DFT results

MgSr₂Ba (P4/mmm), keeping the BaSr₂Zn lattice / DFT (PBEsol) / mean density of states in a window of roughly ±0.2 eV centred on EF: 1.284 states/eV per atom / average electron speed at the Fermi level: 2.590 10⁵ m/s / polarization-averaged intraband plasma energy: 2.969 eV / Drude plasma frequency for light polarized in the basal plane: 3.127 eV / ħω_p,c: 2.626 eV / bulk resistivity × MFP, directional mean: 20.12 10⁻¹⁶ Ω m²
Al₂Rh₃Fe (P4/mmm), -3% axial strain in the [100] direction / DFT (r2SCAN) / mean density of states in a window of roughly ±0.2 eV centred on EF: 0.375 states/eV per atom / electron spin polarization in an energy window around EF: -44.48 % / largest on-site spin moment: 3.435 Bohr magnetons / strain-induced change in total energy: 9.861 meV atom⁻¹ / uniaxial stress (tension positive): -8.251 GPa
MnP-type nickel monosilicide (Pnma), -3% strain along the [001] axis, no transverse cell relaxation / AM05 / mean density of states in a window of roughly ±0.2 eV centred on EF: 0.224 states/eV per atom / strain-induced change in total energy: 8.744 meV atom⁻¹ / uniaxial stress (tension positive): -8.039 GPa
dihafnium sulfide (P6₃/mmc), +0.75% biaxial strain parallel to (0001) / DFT (r2SCAN) / mean density of states in a window of roughly ±0.2 eV centred on EF: 0.395 states/eV per atom / strain-induced change in total energy: 1.543 meV atom⁻¹ / avg. in-plane stress (+ = tension): 1.833 GPa
SnHf₃ (P6₃/mmc) / DFT (PBEsol) / mean density of states in a window of roughly ±0.2 eV centred on EF: 0.737 states/eV per atom
Nb₄TaN₅ (Amm2), keeping the TaW₄N₅ lattice / OFR2 / mean density of states in a window of roughly ±0.2 eV centred on EF: 0.080 states/eV per atom
Hf2TiSe3Te3 (P3m1) / HSE06+D3(BJ) / mean density of states in a window of roughly ±0.2 eV centred on EF: 0.182 states/eV per atom
InLu₂Se (R-3m), keeping the Sc₂InSe lattice / hybrid DFT (HSE06) / mean density of states in a window of roughly ±0.2 eV centred on EF: 0.336 states/eV per atom / average electron speed at the Fermi level: 6.629 10⁵ m/s
Zn₃Pd₂Zr (P4mm), keeping the TiPd₂Zn₃ lattice / DFT (r2SCAN) / mean density of states in a window of roughly ±0.2 eV centred on EF: 0.570 states/eV per atom
Mo₃TaNb₂ (P2/m) / hybrid DFT (HSE06) / mean density of states in a window of roughly ±0.2 eV centred on EF: 0.598 states/eV per atom
GaInSbAs (P4/nmm) / GAM (remark: doubtful) / mean density of states in a window of roughly ±0.2 eV centred on EF: 0.388 states/eV per atom
PbTe₃ (P4/mmm) / hybrid DFT (HSE06) (remark: doubtful: the k-mesh, or the interpolation on it, may be too coarse) / mean density of states in a window of roughly ±0.2 eV centred on EF: 0.318 states/eV per atom / average electron speed at the Fermi level: 14.24 10⁵ m/s
hcp iron (P6₃/mmc), +1.5% (11-20) biaxial strain, out-of-plane dimension fixed / DFT (PBEsol) / mean density of states in a window of roughly ±0.2 eV centred on EF: 1.258 states/eV per atom / average electron speed at the Fermi level: 3.624 10⁵ m/s / strain-induced change in total energy: 10.26 meV atom⁻¹ / avg. in-plane stress (+ = tension): 11.04 GPa
MoNb₂Zr (P4/mmm) / vdW-DF3-opt1 / mean density of states in a window of roughly ±0.2 eV centred on EF: 1.176 states/eV per atom / average electron speed at the Fermi level: 4.412 10⁵ m/s
Ge₅C (I-4m2) / DFT (LDA) / mean density of states in a window of roughly ±0.2 eV centred on EF: 0.087 states/eV per atom
Cu4BP (P4/mmm), on the lattice of Ni4BP / mBEEF / mean density of states in a window of roughly ±0.2 eV centred on EF: 0.354 states/eV per atom
NbTa₂AsP₂ (Amm2), -1% axial strain in the [001] direction / rev-vdW-DF2 / mean density of states in a window of roughly ±0.2 eV centred on EF: 0.172 states/eV per atom / strain-induced change in total energy: 1.063 meV atom⁻¹ / uniaxial stress (tension positive): -2.024 GPa
RuTa₃ (Fm-3m) / LAK / mean density of states in a window of roughly ±0.2 eV centred on EF: 0.664 states/eV per atom / average electron speed at the Fermi level: 4.637 10⁵ m/s
TaGe (Fm-3m) / DFT (r2SCAN) / mean density of states in a window of roughly ±0.2 eV centred on EF: 0.579 states/eV per atom / average electron speed at the Fermi level: 6.247 10⁵ m/s
NiAuPb2 (P-3m1), -2.4% biaxial strain in the (10-10) plane / DFT (LDA) / mean density of states in a window of roughly ±0.2 eV centred on EF: 0.527 states/eV per atom / average electron speed at the Fermi level: 7.272 10⁵ m/s / avg. in-plane stress (+ = tension): -3.224 GPa
Pt₅IrNb₂ (I4/mmm), -3% strain along the [100] axis, no transverse cell relaxation / optB88-vdW / mean density of states in a window of roughly ±0.2 eV centred on EF: 0.942 states/eV per atom
NiHf₃ (P4/mmm) / DFT (r2SCAN) / mean density of states in a window of roughly ±0.2 eV centred on EF: 0.991 states/eV per atom / average electron speed at the Fermi level: 2.875 10⁵ m/s / polarization-averaged intraband plasma energy: 3.958 eV / Drude plasma frequency for light polarized in the basal plane: 4.050 eV / ħω_p,c: 3.768 eV / bulk resistivity × MFP, directional mean: 11.35 10⁻¹⁶ Ω m²
AuNiPd₄ (P4/mmm) / r2SCAN-L / mean density of states in a window of roughly ±0.2 eV centred on EF: 0.908 states/eV per atom / electron spin polarization in an energy window around EF: -46.58 % / largest on-site spin moment: 0.996 Bohr magnetons
NbHf₂C₃ (P-3m1), +1.6% axial strain in the [0001] direction / MS-B86bl / mean density of states in a window of roughly ±0.2 eV centred on EF: 0.255 states/eV per atom / strain-induced change in total energy: 4.345 meV atom⁻¹ / uniaxial stress (tension positive): 7.171 GPa